{"compound": "SrPbMnUO₆", "space_group": "Pc", "method": "r2SCAN+U", "density [g cm⁻³]": 7.90, "E_hull (compound itself excluded from the hull) [meV/atom]": 48}
{"compound": "SrSi₄O₉", "space_group": "P-6c2", "system": "temperature: 300", "method": "r²SCAN", "highest principal lattice thermal conductivity (LTC) at 300 K from an r2SCAN phonon BTE calculation [W m⁻¹ K⁻¹]": 6.31, "r2SCAN-BTE orientationally averaged lattice thermal conductivity at 300 K in the isotopically pure limit [W m⁻¹ K⁻¹]": 3.56, "r2SCAN BTE 4ph share of heat-carrying phonon scattering at T = 300 K [%]": 9.4, "Λ at κ_cum/κL = 0.5 (r2SCAN phonon BTE, 300 K) [nm]": 3.7, "κL along a at 300 K (BTE, r2SCAN) [W m⁻¹ K⁻¹]": 2.17, "r2SCAN lattice thermal conductivity κL in the b direction at 300 K from the phonon Boltzmann equation [W m⁻¹ K⁻¹]": 2.17}
{"compound": "TlFeO2", "space_group": "P212121", "method": "r2SCAN+U", "density [g cm⁻³]": 7.35, "E_hull (compound itself excluded from the hull) [meV/atom]": 18}
{"compound": "Sc₃AsSe₃", "space_group": "Pm-3m", "method": "HSE", "theoretical bandgap [eV]": 0.24}